Q: What does TASK on r²SCAN geometries give for Mn-doped InGaZnO₄ (R3m, 11.1% of In sites substituted, 1.4×10²¹ cm⁻³) (crystal with Ga and Zn in separate layers, periodic array of neutral dopants, at the undoped r2SCAN lattice, no spin-orbit coupling) (remark: not checked against measurements)?
A: The calculated mean energy of the second-lowest majority-spin impurity band in the gap (above the valence band edge) is 1.79 eV, the calculated bottom of the second-lowest majority-spin impurity band in the gap (above the valence band edge) is 1.78 eV, the calculated top of the second-lowest majority-spin impurity band in the gap (above the valence band edge) is 1.82 eV, the filling of the second-lowest majority-spin impurity band in the gap is 0.0 %, the share on Mn of the second-lowest majority-spin impurity band in the gap is 57 % and the share on Mn's neighbors of the second-lowest majority-spin impurity band in the gap is 35 %.

Task: estimate the ωB97M-V/SMD//B3LYP-D4 with 12 explicit outer waters result for the aqueous equilibrium [Pb(C6H5O7)(H2O)2]⁻ ⇌ [Pb(C6H4O7)(H2O)]²⁻ + H2O + H⁺ (ligand, in any protonation state: citrate) (remark: this method missed its lab check; the method's mean absolute error on like measurements is 1.6 log units).
Answer: pKa at 25 °C 7.0 and standard Gibbs energy of reaction at 25 °C 40.2 kJ/mol